Q: What does r²SCAN give for Zn₃GaAl₄ in P3m1?
A: The root-mean-square Fermi velocity is 12.07 10⁵ m/s, the plasma frequency along a is 8.46 eV, the plasma frequency along b is 8.46 eV and the plasma frequency along c is 8.84 eV.

Q: What does PBE0, of the electrons alone, at long wavelengths give for NaAlSi₆O(CN₂)₄N₆ in P2₁?
A: The refractive index is 1.716 and the birefringence is 0.297.

Q: What does HSE give for LiBe₂GaSe₄ in I4̄ (temperature: 300)?
A: The lattice thermal conductivity along c at 300 K by the Boltzmann equation in HSE06 is 18.05 W/(m K).

Q: What does r2SCAN+rVV10 give for Bi₂BeB₂O₇ in P4̄2₁m?
A: The density is 7.46 g/cm³, the energy above competing phases is 24 meV/atom and the cohesive energy is 5.64 eV/atom.

Task: estimate the r²SCAN result for In₂Se in P3̄m1 (spin-orbit: if heavy).
Answer: resistivity at 300 K of a square wire 8 nm wide in r2SCAN, with any correction for spin-orbit coupling 52.8 μΩ cm

Task: estimate the r²SCAN result for MnFeCoNiB₄ in Pmm2.
Answer: density 7.08 g/cm³, energy above competing phases 50 meV/atom, cohesive energy 5.54 eV/atom and states at Fermi level 0.36 per eV per atom

Task: estimate the HSE result for ScSbO₄ in I4₁md.
Answer: calculated band gap 3.03 eV

Task: estimate the r2SCAN+rVV10 result for the B8 BeSe(112̄0) surface.
Answer: ionization potential 5.83 eV

Task: estimate the r²SCAN result for Al₂₅Si₄ in I4̄3m.
Answer: density 2.77 g/cm³, energy above competing phases 152 meV/atom, cohesive energy 3.60 eV/atom and states at Fermi level 0.41 per eV per atom

Q: What does r2SCAN+rVV10 give for RbPrZnS₃ in Cmcm?
A: The shear modulus is 13 GPa and the Young's modulus is 33 GPa.

Q: What does r²SCAN give for Sc7B8O3 in R-3m?
A: The magnetic moment is 0.00 μB/atom.

Task: estimate the r2SCAN+rVV10 result for MgBe4Se5 in Cmc21.
Answer: magnetic moment 0.00 μB/atom

Task: estimate the r2SCAN+rVV10 result for In₄AsP₃ in P4̄3m.
Answer: formation energy -0.35 eV/atom

Q: What does HSE give for Be₅Si₂N₆ in Cm (nonmagnetic calculation)?
A: The volume is 7.7 Å³/atom.

Task: estimate the r²SCAN result for Al₂WN₄ in I4̄2d.
Answer: density 5.86 g/cm³, energy above competing phases 107 meV/atom and cohesive energy 5.93 eV/atom

Q: What does r2SCAN, from the Fermi surface give for NaCa₂ in P3̄m1?
A: The mean plasma frequency is 3.29 eV.

Q: What does HSE give for BaSrZr₂SeS₅ in Pmc2₁?
A: The calculated least direct gap is 1.81 eV, the calculated band gap with spin-orbit coupling is 1.75 eV, the density is 4.32 g/cm³ and the energy above competing phases is 28 meV/atom.

Task: estimate the r²SCAN result for V₂Mo in P3̄m1.
Answer: resistivity at 300 K 17.4 μΩ cm

Q: What does r²SCAN give for V4NiB4 in Immm?
A: The formation energy is -0.76 eV/atom.

Task: estimate the HSE result for In₄Te₂S in Pnnm.
Answer: calculated band gap 0.17 eV

Q: What does r²SCAN give for Ca₂Al₃Zr₁₆N₂₁ in R3m?
A: The shear modulus is 149 GPa and the Young's modulus is 368 GPa.

Task: estimate the r²SCAN result for TaW₂C₂ in R3̄m.
Answer: shear modulus 153 GPa and Young's modulus 400 GPa

Task: estimate the r2SCAN+U result for BiFeO₃ in Pna2₁.
Answer: density 7.66 g/cm³
When BiFeO3 (perovskite, R3c) is measured, the density is 8.331 g/cm³ (from unit-cell volume).

Task: estimate the r²SCAN result for the (011) surface of MgSiAs2 in C222.
Answer: surface energy 0.69 J/m2

Task: estimate the r2SCAN+rVV10 result for the InGeTe₂(101̄1) surface in R3̄m.
Answer: surface energy 0.41 J/m2

Q: What does Boltzmann equation in r2SCAN give for PdPt₄S₅ in P4₂/mmc (temperature: 300)?
A: The mean lattice thermal conductivity in r2SCAN at 300 K is 44.5 W/(m K), the lattice thermal conductivity in its worst direction at 300 K by the Boltzmann equation in r2SCAN is 27.44 W/(m K), the ratio of the best direction's lattice thermal conductivity to the worst's at 300 K by the Boltzmann equation in r2SCAN is 1.93, the mean width of the phonons, as a share of their frequency, at 300 K by the Boltzmann equation in r2SCAN is 0.20 % and the share of the lattice thermal conductivity that is tunnelling between modes at 300 K by the Boltzmann equation in r2SCAN is 1.00 %.

Q: What does r²SCAN give for RaAg₂GeS₄ in I222?
A: The formation energy is -0.91 eV/atom.

Q: What does r²SCAN give for the PtGa(210) surface in P2₁3?
A: The surface energy is 1.30 J/m2.

Task: estimate the phonons alone in r2SCAN, at 300 K result for Sc2NiCu in Fm-3m.
Answer: mean free path of electrons at 300 K in r2SCAN 5.3 nm

Task: estimate the r2SCAN+rVV10, with independent particles result for Ta₅Se₈ in C2/m (gap: HSE06).
Answer: thickness for an optical density of 3 at 193 nm 45 nm, film's refractive index n at 193 nm 2.34 and film's extinction coefficient k at 193 nm 2.28

Q: What does r2SCAN+rVV10 give for Sb₂SiO₅ in Cmc2₁?
A: The magnetic moment is 0.00 μB/atom.

Task: estimate the r2SCAN+rVV10 result for Sr₇LaBi₆Br₂ in P4/mmm.
Answer: bulk modulus 34 GPa